Simulation summary

Formula; Space group; System; Theory; Remark; Result
cadmium telluride; F-43m, cubic; 90° Shockley partials, Burgers vector 1/6⟨112⟩, line along ⟨110⟩, glide plane (111), core structure: glide set, unreconstructed, dipole array with cores 22 Å apart; HSE06 on r2SCAN geometries; "not checked against measurements; the cell has little or no gap, so it may not be converged"; line energy (core, elastic and stacking fault parts, mean of the Cd and Te cores) 0.355 eV/Å
silicon carbide; F-43m, cubic; 30° Shockley partials, Burgers vector 1/6⟨112⟩, line along ⟨110⟩, glide plane (111), core structure: shuffle set, without the glide set's core column, dipole array with cores 14 Å apart; dielectric-dependent r2SCAN hybrid on r2SCAN geometries; "not checked against measurements; the cell has little or no gap, so it may not be converged"; line energy (core, elastic and stacking fault parts, mean of the C and Si cores) 1.883 eV/Å
ZnO; P63mc; threading mixed (a+c) dislocation, Burgers vector 1/3⟨11-23⟩, line along [0001], glide plane (1-100), core structure: 5/7 ring, dipole array with cores 18 Å apart; HSE06 on r2SCAN geometries; not checked against measurements; line energy (core and elastic parts) 1.943 eV/Å